C5H5Cl3Ti (P21/m) was studied in rVV10, where its theoretical smallest direct gap equals 2.384 eV.
Within HSE06, PbTiTeO6 (P-6c2) is found to have a theoretical smallest direct gap of 2.878 eV.
Within HSEsol, W3MoSe6Te2 (Pmm2) is found to have a theoretical smallest direct gap of 1.208 eV.
Within HSE06, Al2SSe2 (P-3m1) is found to have a theoretical smallest direct gap of 2.058 eV.
CsRbLi2SSe (Amm2) was studied in HSEsol, where its theoretical smallest direct gap equals 2.669 eV.
BaCa2NP (P4/mmm) (at 3 GPa) was studied in HSE06, where its theoretical smallest direct gap equals 0.456 eV.
KNaThCl6 (Cm) (on the lattice of KNaPuCl6) was studied in N12-SX, where its theoretical smallest direct gap equals 6.687 eV.
IrAuS4 (P2/m) (+0.75% biaxial strain in the (001) plane) was studied in ωB97X, where its theoretical smallest direct gap equals 6.073 eV.